DFT results

Formula, Case, Functional, Remark, "Cu 2p3/2 binding energy (referenced to the Fermi level, calibrated to one measured line) [eV]", Cu 2p3/2 core-level shift with respect to the substrate line [eV], Initial-state contribution to the Cu 2p3/2 core-level shift relative to the substrate peak [eV], "Cu 2p3/2 XPS shift due to final-state effects, measured from the substrate's own peak [eV]"
Cu(111) (clean surface), "surface Cu atom (bonded to 9 Cu, and to C of the adsorbate; 0.2 Å above the adsorbate-free surface's top heavy atom; one of 2 alike) beside intact adsorbed hexafluorobutadiene, surface coverage 1.14 nm⁻²", r2SCAN ΔSCF on r2SCAN+rVV10 geometries, "its lab check passed, but had no case like this", 932.82, 0.02, 0.28, -0.26